a thermal average over PBEsol's bands (fitted to HSE06's, with spin-orbit coupling) predicts that Ag₂HgSiSe₃S in Cm, monoclinic has a hole conductivity effective mass (HSE06 bands) of 0.816 m0.

a thermal average over PBEsol's bands (fitted to HSE06's) predicts that MoS₂ (molybdenum disulfide) in P6₃/mmc, hexagonal (carriers: holes) has a hole conductivity effective mass (HSE06 bands) of 0.632 m0.

a thermal average over PBEsol's bands (fitted to HSE06's) gives SiP (silicon phosphide) in P4₂/m, tetragonal (carriers: holes) a hole conductivity effective mass (HSE06 bands) of 0.389 m0.

a thermal average over PBEsol's bands (fitted to HSE06's, with spin-orbit coupling) gives LiZrPtIn in F-43m, cubic (carriers: holes) a hole conductivity effective mass (HSE06 bands) of 0.894 m0.